[GGA-PBE] ordered Mg0.25Zn0.75O (Pm-3m): density = 5.886 g/cm³, mean distance to the nearest neighbour = 2.157 Å, lattice constant a = 4.313 Å, mean distance from Mg to its 6 nearest neighbours = 2.157 Å, mean distance from Zn to its 6 nearest neighbours = 2.157 Å
[GGA-PBEsol] Ta2YNdO8 (P2): density = 7.987 g/cm³, mean distance to the nearest neighbour = 1.987 Å, lattice constant a = 5.153 Å, lattice constant b = 5.506 Å, lattice constant c = 5.337 Å, β of the conventional cell = 96.95 °
[r²SCAN] CdIrLa (P-62m): density = 10.69 g/cm³, mean distance to the nearest neighbour = 2.917 Å, lattice constant a = 7.587 Å, lattice constant c = 4.148 Å, mean distance from La to its 11 nearest neighbours = 3.257 Å
[r²SCAN] Ga2In4As3P3 (P1): density = 5.059 g/cm³, mean distance to the nearest neighbour = 2.464 Å, lattice constant a = 7.172 Å, lattice constant b = 7.172 Å, lattice constant c = 7.173 Å, mean distance from P to its 4 nearest neighbours = 2.499 Å
[GGA-PBEsol] Sn3GeSi4C8 (R3m): density = 5.259 g/cm³, mean distance to the nearest neighbour = 1.938 Å, lattice constant a = 6.568 Å, lattice constant c = 16.16 Å, mean distance from Sn to its 4 nearest neighbours = 2.109 Å, mean distance from Ge to its 4 nearest neighbours = 1.999 Å
[GGA-PBE] Zr2CaSrO6 (I-42m): density = 4.887 g/cm³, mean distance to the nearest neighbour = 2.191 Å, lattice constant a = 5.748 Å, lattice constant c = 8.354 Å, mean distance from Zr to its 6 nearest neighbours = 2.101 Å
[GGA-PBE] Ag3KH2N2 (R3m): density = 5.293 g/cm³, mean distance to the nearest neighbour = 1.654 Å, lattice constant a = 4.483 Å, lattice constant c = 21.23 Å, mean distance from K to its nearest neighbour = 2.241 Å, mean distance from Ag to its nearest neighbour = 2.289 Å
[GGA-PBEsol] InAlGa2O6 (R3): density = 6.218 g/cm³, mean distance to the nearest neighbour = 1.934 Å, lattice constant a = 5.089 Å, lattice constant c = 13.48 Å, mean distance from Al to its 6 nearest neighbours = 1.943 Å, mean distance from In to its 6 nearest neighbours = 2.176 Å
[GGA-PBEsol] Ti4CN3 (Pm-3m): density = 5.409 g/cm³, mean distance to the nearest neighbour = 2.112 Å, lattice constant a = 4.224 Å, mean distance from N to its 6 nearest neighbours = 2.112 Å, mean distance from C to its 6 nearest neighbours = 2.112 Å
[r²SCAN] Al2AsN (P4/mmm): density = 4.390 g/cm³, mean distance to the nearest neighbour = 2.357 Å, mean distance from N to its 6 nearest neighbours = 2.382 Å, mean distance from As to its 6 nearest neighbours = 2.382 Å
[GGA-PBE] SnGeSi6C8 (Cm): density = 4.133 g/cm³, mean distance to the nearest neighbour = 1.910 Å, lattice constant a = 20.93 Å, lattice constant b = 3.183 Å, lattice constant c = 5.520 Å, β of the conventional cell = 95.06 °
[r²SCAN] tetragonal scheelite BiVO4 (I41/a): density = 7.036 g/cm³, mean distance to the nearest neighbour = 1.846 Å, lattice constant a = 5.130 Å, lattice constant c = 11.62 Å, mean distance from Bi to its 8 nearest neighbours = 2.453 Å; vs lab value: a = 5.147, c = 11.722 Å (tetragonal scheelite type); BiVO4 (pucherite, Pbcn): density = 6.57 g/cm³ (calculated from X-ray cell)